Computed values

## diamond (carbon), cobalt in an interstitial position, defect charge -1, concentration 1e20 cm⁻³, carrier-phonon scattering not included
HSE06 (partly with r²SCAN force constants) + T-matrix and Boltzmann transport results
remark: the same calculation in r2SCAN missed its lab check on dopants that give free carriers; from a small supercell, whose images affect the defect strongly
LTC at 300 K with the defect modelled as massless and altering only the interatomic force constants: 577 W m-1 K-1

## gaseous HfCpBr2, name: dibromo(cyclopentadienyl)hafnium
ωB97M-V//ωB97X-D3(BJ) results
proportion of Hf 5d character in the vertically ionised molecular orbital: 68 %
proportion of Hf 6s character in the vertically ionised molecular orbital: 20 %
proportion of C 2p character in the vertically ionised molecular orbital: 5 %
portion of the vertically ionised orbital falling outside the shells occupied in the free atoms: 6 %
root-mean-square (RMS) radius of the orbital from which the electron is removed in vertical ionization: 1.6 angstrom

## a-InGaZnO4 (cooling rate 270 K/ps), O atom (bonded to 1 In, 2 Ga and 1 Zn; 3.36 Å from the defect) at interstitial H (charge +1; as a hydroxyl; nearest metals Ga at 2.4 Å, Zn at 2.5 Å, Zn at 2.6 Å, In at 2.9 Å and Zn at 2.9 Å)
HSE06 on r²SCAN geometries results
remark: such values missed their lab check; a learned potential made the glass; includes a lasting rearrangement of the glass
C_Q(¹⁷O): 1.50 MHz

## amorphous SiO2 with 4.1 OH/nm², band of the bend of OH bonded to Si (mixed with the motion of the slab's own bonds; Si-O stretch of OH bonded to Si; one mode per cell) at the reacting site after the step O-H* + SiH2I2 → O-SiH2I* + HI, 1.5 nm² supercell
PBEsol results
remark: not checked against measurements; one small patch, and a learned potential made the glass; the product may have lower forms; rough, from few k-points
infrared band strength per cell, summed over the two in-plane axes: 47 km/mol

## gas-phase reaction SiCl3(CH2CH2CH3) + Si(OH)2(OSiH3)2 → Si(OH)(OSiH3)2(OSiCl2(CH2CH2CH3)) + HCl, second reactant: a molecular model of a geminal silanol; surface modeled: silica
ωB97X-D3(BJ) results
entropy of reaction at 298 K and 1 bar: -61.5 J/(mol K)
ΔZPVE from reactants to products: -7.5 kJ/mol

## reaction Ru(C2H5)Cp(CO)2* → RuCp(CO)2* + C2H5* on Ru(10-11)
optB88-vdW//rev-vdW-DF2 results
remark: this method puts whole depositions too far uphill
energy of reaction with all species adsorbed separately: -1.33 eV

## Si28B6P4O75 model of BPSG with three B and two P for every 14 Si, reaction P-O + HF → P-F + H-O of one molecule with one P-O bond, at one 1.57 Å bond picked as typical, with the attacked P bonded to 4 O, and the leaving O to 1 P and 1 Si at an angle of 134° to the bond, before the molecule comes
r²SCAN+rVV10 results
remark: the glass is a bond-switching model
atoms-in-molecules (AIM) charge on the P undergoing attack: 3.76 e
AIM charge on the departing oxygen atom: -1.59 e

## gas-phase reaction Ru(chd)(CO)3 → Ru(chd)(CO)2 + CO, chd: 1,3-cyclohexadiene
PBE0-D3(BJ) results
remark: the same calculation in ωB97M-V missed its lab check
reaction enthalpy at 298 K: 177.7 kJ/mol
reaction entropy at 298 K and 1 bar: 162 J/(mol K)

## Nb3Al2N in P4132, r2SCAN structure
LAK + Boltzmann transport with a constant relaxation time results
remark: the same calculation in r2SCAN missed its lab check on Hall coefficients for a constant mean free path
ordinary low-field Hall coefficient RH at 295 K (negative for electrons): 5.07 ×10⁻¹⁰ m³/C

## *Al(N(CH3)2)2F → *Al(N(CH3)2)2 + *F on IrAl(110) (Al/Ir termination)
optB88-vdW//rev-vdW-DF2 results
remark: this method puts whole depositions too far uphill
energy of reaction with all species adsorbed separately: 0.86 eV

## amorphous In-Ga-Zn oxide (In:Ga:Zn = 2:1:2), Zn atom (neighbours O at 1.95, 1.98, 2.04 and 2.09 Å; nearest metal Zn at 2.92 Å; 3.44 Å from the defect) at an O vacancy holding one H (charge 0; as H on metal; the missing O was bonded to 1 In, 1 Ga and 1 Zn; nearest metals Ga at 1.8 Å, Zn at 1.9 Å, In at 2.7 Å, Zn at 3.0 Å and Zn at 3.3 Å)
HSE06 on r²SCAN geometries results
remark: a learned potential made the glass; it may ionize in a larger cell; this form is never the stable one in HSE06
Ns↑ − Ns↓ in the atom's PAW sphere: 0.006 electrons
spin-up minus spin-down p occupancy of the atom's PAW sphere: 0.003 electrons
local d spin magnetization in the PAW sphere: 0.002 electrons

## gaseous SiMe(SiH3), name: methyl(silyl)silicon
ωB97X-D3(BJ) results
E_ZPE: 1.649 eV

## diamond cubic Si in Fd-3m, interstitial Ru, charge 0, spin 1, about Td symmetry, nucleus: Ru with 10 Si at 2.43 to 2.74 Å, part of the defect and with the most spin
DD-PBE0 on HSE06 geometries results
site spin magnetisation (Voronoi-cell integration): 0.932 electrons

## surface reaction CH2NC* → CHNC* + H* on the Si-terminated IrSi(011) surface (axes b < a < c)
r²SCAN+rVV10//rev-vdW-DF2 results
remark: the same calculation in rev-vdW-DF2 missed its lab check
energy barrier for the surface reaction from the adsorbed initial state: 0.99 eV

## the gas-phase dissociative electron attachment e⁻ + MoO2Cl2(NHMe2) → MoOCl2(NHMe2) + O⁻
ωB97M-V//ωB97X-D3(BJ) results
remark: not checked against measurements; a ground state's spin is unsure
thermochemical onset at 0 K: 3.83 eV

## gas-phase ion-pair formation e⁻ + ScCl3(NHMe2) → ScCl2(NHMe2)⁺ + Cl⁻ + e⁻
PBE0-D3(BJ)//ωB97X-D3(BJ) results
remark: not checked against measurements
thermochemical onset at 0 K: 7.74 eV